GGA-PBEsol predicts that Si at the Ge position in Cu<sub>2</sub>GeTi in P4/mmm, tetragonal (12.5% Si) has a density of states within about 0.4 eV of the Fermi level of 0.583 states/eV per atom.

r2SCAN+SOC gives B at the N position (next to 1 Mo and 5 Ta) in MoN<sub>4</sub>Ta<sub>3</sub> in P2/m, monoclinic (1 in 16) a density of states within about 0.4 eV of the Fermi level of 0.305 states/eV per atom.

r2SCAN+SOC gives a neutral Pd vacancy (site 5 of 5) in La3ScPd12 in P4/mmm (32-atom cell) a density of states within about 0.4 eV of the Fermi level of 0.307 states/eV per atom.

r2SCAN meta-GGA gives Ru at the Co position in CoIrV in P6<sub>3</sub>/mmc, hexagonal (1 in 12) a density of states within about 0.4 eV of the Fermi level of 0.710 states/eV per atom.